Crystal; Symmetry; Theory; Mean distance between the rubidium site and the 12 closest atoms [Å]
Br1 Ge1 I2 Rb1; Cm; PBEsol; 4.118